DFT results

| compound | symmetry | system | method | result |
|---|---|---|---|---|
| PdTl | Pm-3m, No. 221 | - | r²SCAN | calculated density 13.54 g/cm^3; cohesion energy 3.24 eV per atom; density of states at the Fermi level 0.305 per eV per atom |
| NbPtP | P-6m2, No. 187 | - | GGA-PBE | volume 16.0 Å³ per atom |
| MgGePCl₃ | Pm, No. 6 | - | r2SCAN+rVV10 | total magnetic moment per atom 0.00 μ_B/atom |
| K₃VO(CO₃)(O₂)₂ | Cm, No. 8 | - | HSE | computed Eg (direct) 4.24 eV |
| ScCuSn | P6₃mc, No. 186 | temperature: 300 | self-consistent phonons (a learned potential corrected by r2SCAN, on DFT's structure as the potential relaxed it when warm) | lowest static phonon frequency in the supercell at 300 K (SCPH, r2SCAN-corrected potential) 37 cm⁻¹; lowest static phonon frequency among unit-cell-doubling modes at 300 K from SCPH using an r²SCAN-corrected interatomic potential 68 cm⁻¹; static SCPH frequency of the lowest zone-center optical mode at 300 K using an r2SCAN-corrected MLIP 96 cm⁻¹; degree of anharmonicity at 300 K (SCPH, machine-learned potential corrected to r2SCAN) 0.19; SCPH atomic volume at 300 K using an r2SCAN-corrected potential 19.29 Å³ per atom; F_vib(300 K, SCPH, r2SCAN-corrected MLIP) -23.4 meV atom⁻¹ |
| BaPdAs₂ | Cmcm, No. 63 | - | HSE | computed energy band gap 0.46 eV |
| Y₅RuGa | C2, No. 5 | - | r²SCAN | total magnetic moment per atom 0.05 μ_B/atom |
| LiCdPS₄ | I-4, No. 82 | wavelength: 1064 | crystal optics for second-harmonic generation (r2SCAN+rVV10's bands, shifted to HSE06's gap) | birefringence Δn at 1064 nm 0.003 |
| LiZr5Sb3 | P63/mcm | - | r²SCAN | volume 21.0 Å³ per atom |
| LiZrNSe | Pmmn, No. 59 | - | r2SCAN+rVV10 | formation enthalpy -1.72 eV per atom |
| SrCS₃ | R3c, No. 161 | - | HSE | computed energy band gap 1.85 eV |
| Ti₄Mo₃Zn | Im-3m, No. 229 | - | isotropic Eliashberg theory in PBEsol | Tc (isotropic Migdal–Eliashberg) 11.6 K |